DFT results

Compound & Space group & Case & Theory & Result \\
\hline
millerite (NiS) & R3m, rhombohedral & Cl$_{S}$, 16.7% Cl & r2SCAN+rVV10 & average DOS within approximately ±0.4 eV of the Fermi level 0.632 states/eV per atom \\
Ge$_2$Sb$_2$SeTe$_4$ & Cm, monoclinic & - & GGA-PBEsol & ΔE$_f$ -0.1 eV/atom \\